Computed values

1. Sc2GeSnO7 (Cm): mBJ computed band gap 5.45 eV
2. TaMoN2 (P-3m1): BLYP volume 11.0 Å³/atom
3. B3N2P (Imm2), -1.6% uniaxial strain along [100]: mBJ mean electron effective mass 0.36 m_e
4. HfTi2WO8 (Imm2): HSE06 hybrid DFT (remark: doubtful: the run may have ended in a false, metastable or unconverged electronic or spin state) net magnetic moment 0.00 μB/atom
5. ZrPtSi (Pnma): MACE-MPA-0 (machine-learned potential) lowest optical phonon at the zone centre (negative if imaginary) 81.65 cm⁻¹
6. ordered Sc0.75Ga0.25N (R-3m): DFT (PBEsol) (remark: without LO-TO splitting) highest zone-center phonon frequency 661 cm-1
7. β-CuBr (P63mc): DFT-LDA formation energy -0.43 eV/atom; vs observed: CuBr (F-43m): formation enthalpy = -104.6 kJ/mol (298 K)
8. In5ScN6 (P31m): GFN1-xTB (tight binding) shear modulus (Hill average) 27.22 GPa, Young's modulus (Hill average) 73.34 GPa, elastic constant C11 133.2 GPa, elastic constant C12 69.39 GPa, elastic constant C13 48.32 GPa, elastic constant C33 125.2 GPa
9. Tl2Te5 (I4/m): DFT (PBEsol) lowest optical phonon at the zone centre (negative if imaginary) 14.15 cm⁻¹
10. ordered CsPbCl1.5Br1.5 (Pmmm), +1.6% uniaxial strain along [010]: DFT (PBEsol) volume 38.4 Å³/atom
11. EuZrC4 (C2/m): SevenNet-0 (machine-learned potential) (remark: doubtful: it relaxed to a cell whose proportions differ from the given one's by over 8%) shear modulus (Hill average) 37.24 GPa, Young's modulus (Hill average) 99.81 GPa, Poisson's ratio (Hill average) 0.340, longitudinal speed of sound in a polycrystal 5.115 km/s, transverse speed of sound in a polycrystal 2.518 km/s, elastic Debye temperature 351.6 K
12. cubic SrTiO3: DFT (PBEsol) (remark: doubtful) hole mass (harmonic mean over directions) 1.123 m_e